compound; space group; case; method; result; expt.
triclinic Na2Se2O7; P-1; (010) slab; r²SCAN; surface energy σ 0.17 J/m2; -
monoclinic Al2O3 (alumina); Cc; -; r²SCAN; ΔEf -3.16 eV per atom; Al2O3 (corundum, R-3c): formation enthalpy = -1675.7 kJ/mol (single crystal, 298.15 K, combustion calorimetry)
Cr2SnO5; Pnna; -; r2SCAN+U+rVV10; calculated bandgap 2.49 eV; -
monoclinic VAs2 (vanadium diarsenide); C2/m; -; r2SCAN+rVV10; ΔEf -0.47 eV per atom; -
monoclinic NbInO3; Cc; -; r²SCAN; calculated smallest direct gap 1.16 eV; -
Li2NiN; Cmcm; -; GGA-PBEsol; V/N 10.2 Å^3/atom; -
tetragonal Fe2LaGe2; I4/mmm; (105) slab; r²SCAN; WF 3.51 eV; -
chalcopyrite zinc tin arsenide; -; -; r2SCAN+rVV10; ΔEf -0.25 eV per atom; formation enthalpy = -58.6 kJ/mol, or -0.152 eV/atom
AuGaHfO3; P21/c; -; r²SCAN; ΔEf -2.44 eV per atom; -
CrCo3P2; P21/m; -; r²SCAN; incompressibility 208 GPa; -
orthorhombic MnNbAs; Pnma; -; r²SCAN; total magnetic moment per atom 0.00 μ_B/atom; -
orthorhombic Mg3NiFe2O10B2; Pbam; -; r2SCAN+U; "shear modulus μ 87 GPa; Young's modulus of elasticity 224 GPa"; -
orthorhombic Mn2Ba3As2Te2; Pnma; -; r2SCAN+rVV10; "shear modulus μ 21 GPa; Young's modulus of elasticity 53 GPa"; -
orthorhombic Ti2ScN; Cmmm; -; r2SCAN+DMFT at 600 K with a fixed double counting, paramagnetic; "PM-state E_gap (DMFT) 0.0 eV; correlation-induced mass enhancement calculated with DMFT 1.13; DMFT Sommerfeld coefficient per mole of formula units 9.4 mJ/(mol K²); largest DMFT instantaneous on-site magnetic moment (z component) 1.56 μ_B; maximum persistent local magnetic moment along one axis in the paramagnetic state (DMFT) 0.12 μ_B"; -
NiAu4S3; Pm; -; r2SCAN+rVV10; ΔEf -0.15 eV per atom; -
monoclinic MoVC; P21/c; -; r²SCAN; "D_calc 7.57 g/cm^3; decomposition energy ΔEd (compound minus competing phases) 61 meV atom⁻¹; crystal binding energy relative to isolated atoms 6.34 eV per atom; N(EF) 0.57 per eV per atom"; -